GGA-PBEsol predicts that Zn2STe (space group P3m1) has a calculated largest spacing between adjacent energy levels near the Fermi level of 0.255 eV and a calculated occupied-unoccupied gap of 0.255 eV. In experiments on ZnS0.5Te0.5 (alloy), the band gap is 2.36 eV.
GGA-PBEsol gives the (0001) surface of Ni2In3 (space group P-3m1) (15.8 Å film) a work function of 4.27 eV.
LAK predicts that a neutral Zr vacancy (VZr) in alpha-zirconium (36-atom cell, from the pure elements) (remark: doubtful: it includes the strain energy of another functional's geometry) has a formation energy E_f of 2.19 eV. Measurements on Zr (β (bcc), Im-3m) find a vacancy formation energy of 1.75 eV.
r²SCAN gives In2Ga2P3As (space group Pmm2) (remark: doubtful) a static dielectric constant κ of 12.9.
GGA-PBEsol gives the (110) surface of LaGaSb2 (space group C2221) (4.3 Å film) (remark: doubtful) a density of states within about 0.2 eV of the Fermi energy of 0.619 states/eV per atom.
GGA-PBE predicts that TiNiCuZn(110) surface (space group P4mm) (6.5 Å film) has a work function of 4.26 eV.
PET-OMat-S (machine-learned potential) gives Ni2Al5 (space group R-3m) a bulk modulus of 110 GPa.
GGA-PBEsol predicts that YCuAs2 (space group P4/nmm) has a density of states within about 0.4 eV of the Fermi energy of 0.248 states/eV per atom.
GGA-PBE gives Co3Ag(100) surface (space group Pmmn) (8.2 Å film) a density of states within about 0.2 eV of the Fermi energy of 1.070 states/eV per atom, a spin polarization ratio near the Fermi energy of -73.33 % and a largest local magnetic moment (spin contribution) of 1.806 μB.
GGA-PBE predicts that the (100) surface of KMgAs (space group P4/nmm) (9.2 Å film) has an IP of 3.49 eV.
GGA-PBEsol predicts that MnNiTiO4 (space group Imma) (remark: not the ground state) has a net magnetization of 0.96 Bohr magnetons per atom.
PBEsol+U predicts that TiSi2O6 (space group C2) has an enthalpy of mixing ΔH_mix from the P3221 end members SiO2 and TiO2 of 0.846 meV/atom.
GGA-PBEsol gives a neutral Te vacancy defect (VTe) in InAlCTe (space group R3m) (28-atom cell) a density of states within about 0.4 eV of the Fermi energy of 0.214 states/eV per atom.
RPBE gives YAlO3 (space group R-3c) a formation enthalpy of -3.06 eV per atom. In experiments on YAlO3 (perovskite, Pnma), the formation enthalpy is -1813.4 kJ/mol (298 K).
PBE0 predicts that a neutral O vacancy defect (VO) (next to 3 Mg and 1 Sn) in SnMgO2 (space group P2_1/m) (32-atom cell) (remark: doubtful) has a calculated largest spacing between adjacent energy levels near the Fermi level of 1.719 eV.
GGA-PBE gives a Ta-for-Nb substitution (TaNb) in ScNbIr6B (space group F-43m) (1 in 4) a substitution energy E_sub of -0.23 eV.